K3Zn2FeF9 (C2/m) / r2SCAN+U shifted to the HSE06 gap / optical absorption edge at 1 μm⁻¹ (direct transitions only): 6.52 eV / calculated E_onset − Eg: 3.12 eV / optical absorption edge at 10 μm⁻¹ (direct transitions only): 7.62 eV / 589 nm absorption coefficient due to k-conserving transitions: 0.00 per μm / ideal solar cell efficiency η (thickness L = 0.5 μm, direct absorption): 0.0 %
trigonal KCsGeF6 (P312) / r2SCAN shifted to the HSE06 gap / optical absorption edge at 1 μm⁻¹ (direct transitions only): 8.81 eV / calculated E_onset − Eg: 0.61 eV / optical absorption edge at 10 μm⁻¹ (direct transitions only): 9.30 eV / 589 nm absorption coefficient due to k-conserving transitions: 0.00 per μm / ideal solar cell efficiency η (thickness L = 0.5 μm, direct absorption): 0.0 %
monoclinic Y3CTe2 (C2/c) / HSE / calculated Eg: 0.00 eV
monoclinic ZnPdY (C2/m) / r²SCAN / Y 4d PDOS at EF (states/eV/Y atom): 0.98 / Pd 4d PDOS at EF (states/eV/Pd atom): 0.14 / Zn 3d PDOS at EF (states/eV/Zn atom): 0.009
triclinic HfRbH2Cl8 (P-1) / r2SCAN+rVV10 shifted to the HSE06 gap / refractive index at 589 nm for light polarized at 19° to b: 1.71 / n (λ = 589 nm, E at 7° to c): 1.84 / n (λ = 589 nm, E nearly ⊥ bc): 2.56
LiCa2CoN2 (P42/mnm) / r2SCAN shifted to the HSE06 gap / calculated E_onset − Eg: 0.14 eV / optical absorption edge at 10 μm⁻¹ (direct transitions only): 2.35 eV / 589 nm absorption coefficient due to k-conserving transitions: 0.00 per μm / ideal solar cell efficiency η (thickness L = 0.5 μm, direct absorption): 15.5 %
monoclinic Ge3S2Cl2 (C2/m) / r2SCAN+rVV10 / nearest-neighbour bond length d(Ge–S): 2.46 angstrom / nearest-neighbour bond length d(Ge–Cl): 2.63 angstrom
orthorhombic Ga3Rh5 (Cmmm) / r²SCAN / shear modulus of elasticity: 75.1 GPa / Young's modulus: 202 GPa / transverse contraction ratio: 0.35 / theoretical density: 10.9 g/cm3 / bulk modulus B: 219 GPa / universal anisotropy factor AU: 2.2
rhombohedral SrHf4P6O24 (R-3) / r²SCAN / energy above the convex hull: 0.0 meV atom⁻¹ / E_coh: 6.37 eV atom⁻¹ / theoretical density: 4.48 g/cm3 / formation enthalpy with spin-orbit coupling: -3.059 eV atom⁻¹
tetragonal AuYOSe (P4/nmm) / r²SCAN / energy separation ΔE to the next valence band: 0.00 eV
Pt2CuSn (P4/mmm) / r²SCAN / reflectance at 450 nm: 51 % / reflectance at 550 nm: 55 % / reflectance at 633 nm: 54 % / reflectance at 650 nm: 54 %
tetragonal CdAg2GeS4 (I-42m) / r²SCAN / average Bader charge of Ag: 0.44 e / average Bader charge of Cd: 0.97 e / average Bader charge of Ge: 1.43 e / average Bader charge of S: -0.82 e
Ca2Pt2In3Ga (Cm) / r²SCAN / shear modulus of elasticity: 33.5 GPa / Young's modulus: 87.4 GPa / transverse contraction ratio: 0.30 / theoretical density: 8.44 g/cm3 / bulk modulus B: 72.9 GPa / universal anisotropy factor AU: 0.82
trigonal LaSiBO5 (P3_121) / r²SCAN / theoretical density: 4.67 g/cm3
C9H11Br2NO2 (P-1) / r2SCAN+rVV10 / energy above the convex hull: 268 meV atom⁻¹ / E_coh: 4.54 eV atom⁻¹ / theoretical density: 2.26 g/cm3
Hf2ZrPd9 (P4/mmm) / r²SCAN / Fermi-level DOS including spin-orbit effects: 0.17 per eV per atom
tetragonal ZnCu4Sc5 (P4/mmm) / r²SCAN / unscreened Drude plasma energy: 4.97 eV / smallest principal value of unscreened ħω_p: 4.63 eV / position of the lowest plasmon resonance: 13.05 eV / localized surface plasmon resonance quality factor −ε1/ε2 at 633 nm: 0.19 / total solar absorptance of an opaque surface: 42 % / daylight transmission at 10 nm thickness: 48 %
C18H10Cl2O2S2 (P-1) / r2SCAN+rVV10 / energy separation ΔE to the next valence band: 0.65 eV
orthorhombic C12H8Cl2CoN4 (Fdd2) / r2SCAN+rVV10 / principal component of the electric field gradient at the cobalt site: 11.4 ×10²¹ V/m² / cobalt electric field gradient (EFG) asymmetry parameter: 0.88 / magnitude of the Co quadrupole coupling constant: 115 MHz / highest Co NQR frequency: 22.6 MHz / principal component of the electric field gradient at the chlorine site: -7.16 ×10²¹ V/m² / chlorine electric field gradient (EFG) asymmetry parameter: 0.34
gamma-Nb4N3 (I4/mmm) / r²SCAN / reflectance at 450 nm: 60 % / reflectance at 550 nm: 63 % / reflectance at 633 nm: 65 % / reflectance at 650 nm: 65 %
Sc5Sn2Sb2 (Cmce) / r²SCAN / electron occupation of the 3d subshell per scandium atom: 1.9 / band center ε_3d − EF of occupied Sc states: -1.92 eV / electron occupation of the 5s subshell per tin atom: 1.4 / band center ε_5s − EF of occupied Sn states: -7.90 eV / electron occupation of the 5p subshell per tin atom: 3.3 / band center ε_5p − EF of occupied Sn states: -2.59 eV
cubic ZnCa3N (Pm-3m) / r²SCAN / total magnetic moment per atom: 0.00 Bohr magnetons per atom
monoclinic AlCu2Sc8 (C2/m) / r²SCAN / average atomic basin volume of scandium from Bader analysis: 17.6 Å³ / average atomic basin volume of copper from Bader analysis: 25.2 Å³ / average atomic basin volume of aluminum from Bader analysis: 34.5 Å³
monoclinic FeO5S (C2/c) / r2SCAN+U / B/G: 1.61 / longitudinal acoustic velocity: 5.70 km/s / transverse wave speed cT: 3.32 km/s / average sound speed v_avg: 3.69 km/s / Debye temperature (ΘD): 484 K / theoretical minimum κL: 1.3 W/m-K